r²SCAN with semicore states predicts that an O atom (bonded to 3 Zn at 1.93 Å) in a-In–Ga–Zn–O with cation ratio In:Ga:Zn = 2:1:3 (defect-free, quenched sample 2) (remark: such values missed their lab check; a learned potential made the glass) has a ¹⁷O quadrupolar coupling constant C_Q of -1.89 MHz.
harmonic transition-state theory on RPBE//rev-vdW-DF2 predicts that the reaction Mo((CH3)3CN)2(N(CH3)2)2* → Mo(CH3C(CH2)(CH3)N)((CH3)3CN)(N(CH3)2)2* + H* on Mo(110) precovered with 2.3 (CH3)3CN per nm² (1.75 nm² cell) (remark: may be too fast, as any rise to the separated fragments isn't counted; the reactant is unbound in this method, so this means little) has a 200 °C forward rate constant, log10(k/s⁻¹) of 7.5, a 300 °C forward rate constant, log10(k/s⁻¹) of 8.5 and a 400 °C forward rate constant, log10(k/s⁻¹) of 9.2.
rev-vdW-DF2//r²SCAN+rVV10 gives the reaction HF(g) → HF(surface, split or whole) on hydroxylated monoclinic ZrO2(-111), with 4.5 bridging OH per nm², after adsorbing 3.0 HF per nm² (1.33 nm² cell) (remark: not checked against measurements; a rebuilt layer, which a real surface needn't reach) a mean energy change of the reaction on going from zero to this coverage of -1.63 eV and a mean differential reaction energy over the coverage step from 1.5 per nm² to this coverage of -1.62 eV.
HSE06 on r²SCAN geometries predicts that a Ga atom (bonded to 4 O; 2.46 Å from the defect) at an O vacancy (charge +2; the missing O was bonded to 3 Ga; nearest metals Ga at 2.5 Å, Ga at 2.6 Å, Ga at 2.8 Å, Zn at 3.5 Å and Ga at 3.6 Å) in a-In–Ga–Zn–O with cation ratio In:Ga:Zn = 1:2:1 (remark: such values missed their lab check; a learned potential made the glass; includes a lasting rearrangement of the glass) has a C_Q (e²qQ/h) of ⁷¹Ga of 23.8 MHz.